Task: estimate the optB88-vdW//r2SCAN+rVV10 result for the reaction Hf(OiPr)4 → C12H27HfO4* + H* (by C-H scission; Hf(OiPr)4 = tetraisopropoxohafnium) on clean (110) facet of Mo (A = 1.54 nm² per cell) (remark: r2SCAN+rVV10 missed its lab check on barriers).
Answer: barrier height measured from the adsorbed state 0.69 eV and transition-state level, with the zero of energy at the separated reactants -2.68 eV

Task: estimate the HSE06-D3(BJ)//r2SCAN+rVV10 result for the reaction H2Se(g) → SeH* + H* (dissociative adsorption) at two bonded surface atoms (bare Ge and bare Ge) on otherwise hydrogen-covered germanium (110) surface (A = 1.36 nm² per surface cell) (remark: r2SCAN+rVV10 missed its lab check on barriers).
Answer: ΔE‡ (from the adsorbed state) 0.28 eV, ΔE‡ measured from the infinitely separated reactants -0.58 eV and activation energy of the reverse reaction 1.58 eV

Q: What does HSE06-D3(BJ)//r2SCAN+rVV10 with a CCSD(T) cluster correction give for the etch step (*Ge)2GeCl2 + HCl(g) → (*Ge)GeCl3 + *GeH (HCl breaking the Ge-Ge back bond; once the site has reacted with 1 Cl2) on Si0.5Ge0.5(100) (2×1) reconstruction with one Cl on each atom of the dimers (at a site where one Ge atom starts bonded to Cl at 2.14, Cl at 2.25, Ge at 2.43, Ge at 2.53 Å, 1.22 nm² cell) (remark: r2SCAN+rVV10 missed its lab check on barriers; includes the strain of a crowded layer; one random arrangement of the alloy)?
A: The barrier height measured from the adsorbed state is 1.56 eV, the relative energy of the transition state, with the separated reactants as zero is 1.32 eV and the activation energy of the reverse reaction is 1.99 eV.

Task: estimate the r2SCAN+rVV10 result for the reaction SiHCl3(g) → SiHCl2* + Cl* (dissociative adsorption) at the two atoms of one dimer (bare Si and bare Si) on otherwise Br-terminated Si(001)-(2×1) (A = 2.36 nm² per surface cell) (remark: this method missed its lab check on barriers).
Answer: ΔE‡ (from the adsorbed state) 0.32 eV, ΔE‡ measured from the infinitely separated reactants -0.27 eV, activation energy of the reverse reaction 1.73 eV and max(E_j − E_i) over all states i and later states j of the reaction path 0.32 eV

Task: estimate the HSE06-D3(BJ)//r2SCAN+rVV10 with a CCSD(T) cluster correction result for the reaction Si2H6(g) → SiH3* + SiH3* (dissociative adsorption; SiH3 goes to the Si atom and SiH3 to the Ga atom) at the two atoms of one dimer (bare Si and bare Ga) on otherwise H-terminated Si(001)-(2×1) (A = 2.36 nm² per surface cell) (remark: r2SCAN+rVV10 missed its lab check on barriers).
Answer: ΔE‡ (from the adsorbed state) 0.71 eV, ΔE‡ measured from the infinitely separated reactants 0.22 eV and max(E_j − E_i) over all states i and later states j of the reaction path 0.71 eV

Task: estimate the rev-vdW-DF2//r2SCAN+rVV10 result for the reaction Al (adatom) + Ge (top layer) → Al (top layer) + Ge (adatom) (an adatom's exchange into the top layer) on adsorbate-free Ge-terminated Si(001) surface with 2×1 periodicity (A = 2.36 nm² per surface cell) (remark: not checked against measurements).
Answer: E_a 0.54 eV and activation energy of the reverse reaction 0.40 eV

Q: What does HSE06-D3(BJ)//r2SCAN+rVV10 give for the reaction Al (second layer) + Ge (top layer) → Al (top layer) + Ge (second layer) (direct exchange between the top two layers; the two bonded atoms swap places directly, with no adatom or vacancy to help) on clean Ge(001)-2×1 (2.56 nm² cell) (remark: not checked against measurements; its electronic state is in doubt)?
A: The E_a is 1.47 eV and the activation energy of the reverse reaction is 1.85 eV.

Q: What does rev-vdW-DF2//r2SCAN+rVV10 give for the reaction CH3O3S* + H2O → MeSO3H + OH* at a full inhibitor layer of methanesulfonic acid (bound by MeSO3H → CH3SO3* + ½ H2; 5.4 per nm²) on clean (111) facet of Cu (A = 1.48 nm² per cell) (remark: r2SCAN+rVV10 missed its lab check on layers' densities and losses; includes a rearrangement of the surface; other bonds change too)?
A: The barrier height measured from the adsorbed state is 0.56 eV.

Task: estimate the rev-vdW-DF2//r2SCAN+rVV10 result for the reaction MoO2Br2 → MoOBr2* + O* on clean (001) surface of C54-type TiSi2 (A = 1.57 nm² per cell) (remark: r2SCAN+rVV10 missed its lab check on barriers; a higher saddle may lie on the way; includes a rearrangement of the surface; its electronic state is in doubt; other bonds change too; the slab has a lower form).
Answer: barrier height measured from the adsorbed state 0.35 eV

Q: What does RPBE//r2SCAN+rVV10 give for the reaction N-H* + SiH3(NiPr2) → N-SiH3* + HNiPr2 (first ligand exchange) on NH2/NH-terminated β-Si3N4(0001) (6.0 NH2 nm⁻², 6.0 NH nm⁻²) (A = 1.50 nm² per surface cell) (remark: r2SCAN+rVV10 missed its lab check on barriers)?
A: The ΔE‡ (from the adsorbed state) is 1.68 eV, the ΔE‡ measured from the infinitely separated reactants is 2.08 eV, the reverse activation energy from the adsorbed products is 1.94 eV and the energetic span δE, max(E_j − E_i) with state j after state i, desorption included is 2.08 eV.

Q: What does r2SCAN+rVV10 give for the reaction imidazole → N2C3H3* + H* (by N-H scission, with the H going to the surface's N) on bare TiN(100) (1.16 nm² cell) (remark: this method missed its lab check on barriers; its electronic state is in doubt)?
A: The barrier height measured from the adsorbed state is 0.87 eV.

Q: What does rev-vdW-DF2//r2SCAN+rVV10 give for the etch step (*O)3Si(OH) + HF(g) → (*O)2SiF(OH) + *OH (HF breaking the Si-O back bond, with a neighbouring group of the surface as the proton's relay) on OH-terminated a-SiO2, 4.1 OH/nm² (four-coordinate silicon site, initial bond distances to oxygen 1.59, 1.61, 1.64 and 1.65 Å, 1.45 nm² cell) (remark: r2SCAN+rVV10 missed its lab check on barriers; one patch of a glass that a learned potential made; one site of one small amorphous model; the surface is metastable, as it has a lower form)?
A: The barrier height measured from the adsorbed state is 1.02 eV, the relative energy of the transition state, with the separated reactants as zero is 0.29 eV and the activation energy of the reverse reaction is 1.52 eV.

Task: estimate the r2SCAN+rVV10 result for the reaction O-H* + GaEt3 → O-GaEt2* + C2H6 (first ligand exchange) on hydroxylated α-Al2O3(0001), with 15.3 bridging OH per nm² (1.37 nm² cell) (remark: this method missed its lab check on barriers; a higher saddle may lie on the way; a lower path may exist).
Answer: ΔE‡ (from the adsorbed state) 1.30 eV, ΔE‡ measured from the infinitely separated reactants 0.02 eV, reverse activation energy from the adsorbed products 1.96 eV and energetic span δE, max(E_j − E_i) with state j after state i, desorption included 1.30 eV

Task: estimate the rev-vdW-DF2//r2SCAN+rVV10 result for the reaction [C2H3O2]* + WCl5 → Cl* + [C2H3O2]WCl4* at a full inhibitor layer of acetic acid (bound by AcOH → C2H3O2* + ½ H2; 7.4 per nm²), less one molecule per cell, on clean (110) facet of W (A = 1.48 nm² per cell) (remark: not checked against measurements; a structure isn't fully relaxed; from a constrained structure, not a true saddle; the adsorbed precursor is ionized, so this holds only at about one per cell; the true top may be higher).
Answer: barrier height measured from the adsorbed state 2.30 eV

Task: estimate the RPBE//r2SCAN+rVV10 result for the reaction Ti(NMe2)3* → Ti(NMe2)2* + NMe2* (further dissociation; following Ti(NMe2)4 → Ti(NMe2)3* + NMe2*; the grafted Ti is bonded to three Ru of the surface) on unpassivated Ru(0001) surface (A = 1.01 nm² per surface cell) (remark: not checked against measurements).
Answer: E_a 0.70 eV and activation energy of the reverse reaction 0.14 eV

Q: What does r2SCAN+rVV10 give for the etch step HCl(g) → Cl (on 1 Al) + H (on 1 N) (HCl splitting its H-Cl bond, starting over Al and N) on unpassivated AlN(10-10) surface (simulation cell of 0.93 nm²) (remark: not checked against measurements; no saddle was found)?
A: The ΔE‡ relative to the initial state of the path is 0.00 eV.

Task: estimate the RPBE//r2SCAN+rVV10 result for the reaction Si2H6(g) → SiH3* + SiH3* (dissociative adsorption) at the two atoms of one dimer (bare Si and bare Si) on H-terminated Si(001)-(2×1) apart from the reaction site, with one subsurface Sn atom directly below the reaction site (A = 2.36 nm² per surface cell) (remark: r2SCAN+rVV10 missed its lab check on barriers).
Answer: ΔE‡ (from the adsorbed state) 0.55 eV, ΔE‡ measured from the infinitely separated reactants 0.68 eV, activation energy of the reverse reaction 2.49 eV and max(E_j − E_i) over all states i and later states j of the reaction path 0.68 eV

Q: What does HSE06-D3(BJ)//r2SCAN+rVV10 give for the reaction MoCl5 → MoCl4* + Cl* at a full inhibitor layer of bis(dimethylamino)dimethylsilane (bound by SiMe2(NMe2)2 + H* → SiC4H12N* + C2H7N; 2.0 per nm²) on amorphous TiO2 film surface with an areal OH density of 4.1/nm² (A = 1.46 nm² per cell) (remark: not checked against measurements; its electronic state is in doubt; one patch of a glass that a learned potential made; the adsorbed precursor is ionized, so this holds only at about one per cell)?
A: The barrier height measured from the adsorbed state is 0.21 eV.

Q: What does HSE06-D3(BJ)//r2SCAN+rVV10 give for the reaction AsH3(g) → AsH2* + H* (dissociative adsorption; AsH2 goes to the Si atom and H to the Ge atom) at the two atoms of one dimer (bare Si and bare Ge) on Si0.75Ge0.25 (001) 2x1, clean, fully strained to Si, in-plane strain −1.0% (A = 2.36 nm² per surface cell) (remark: r2SCAN+rVV10 missed its lab check on barriers; one random arrangement of the alloy)?
A: The ΔE‡ (from the adsorbed state) is 0.82 eV, the ΔE‡ measured from the infinitely separated reactants is -0.37 eV and the activation energy of the reverse reaction is 1.75 eV.

Q: What does ωB97M-V//r2SCAN+rVV10 give for the reaction Si2H6(g) → SiH3* + SiH3* (dissociative adsorption; SiH3 goes to the Si atom and SiH3 to the C atom) at the two atoms of one dimer (bare Si and bare C) on otherwise H-terminated Si(001)-(2×1) (A = 2.36 nm² per surface cell) (remark: r2SCAN+rVV10 missed its lab check on barriers)?
A: The ΔE‡ (from the adsorbed state) is 0.58 eV, the ΔE‡ measured from the infinitely separated reactants is -0.05 eV, the activation energy of the reverse reaction is 2.82 eV and the max(E_j − E_i) over all states i and later states j of the reaction path is 0.58 eV.

Q: What does r2SCAN+rVV10 give for the reaction PH3 → PH2* + H* (with the H going to the surface's N or O, opening one of the surface's Si-N bonds) on amorphous Si2N2O with 1.7 NH2, 3.4 OH and 3.4 NH per nm² (1.18 nm² cell) (remark: this method missed its lab check on barriers; its edge-sharing tetrahedra may be unusually reactive; one patch of a glass that a learned potential made; the slab has a lower form)?
A: The barrier height measured from the adsorbed state is 1.84 eV and the transition-state level, with the zero of energy at the separated reactants is 1.51 eV.

Q: What does RPBE//r2SCAN+rVV10 give for the reaction O-H* + ZrCl4 → O-ZrCl3* + HCl (first ligand exchange) on hydroxylated wurtzite ZnO(10-10), with 3.0 terminal OH, 3.0 bridging OH and 3.0 H2O per nm² (1.34 nm² cell) (remark: r2SCAN+rVV10 missed its lab check on barriers; other bonds change too; the saddle may be that of another motion)?
A: The ΔE‡ (from the adsorbed state) is 1.13 eV, the ΔE‡ measured from the infinitely separated reactants is 0.74 eV and the reverse activation energy from the adsorbed products is 0.06 eV.

Q: What does HSE06-D3(BJ)//r2SCAN+rVV10 give for the reaction Al(CH3)3(g) + NH2* → NH(Al(CH3)2)* + CH4(g) (exchange with a surface group; the two bonds swap partners) at a surface Ga atom on otherwise clean GaN(10-10) surface (co-adsorbed H on an adjacent N, slab supercell with 1.32 nm² surface area per side) (remark: not checked against measurements)?
A: The ΔE‡ (from the adsorbed state) is 1.80 eV, the ΔE‡ measured from the infinitely separated reactants is -0.62 eV and the reverse activation energy from the adsorbed products is 1.48 eV.